Simulation summary

Mn$_2$Au$_3$ (space group I4/mmm, tetragonal), +2% biaxial strain in the (001) plane by LDA => magnetization M 1.6 μB per atom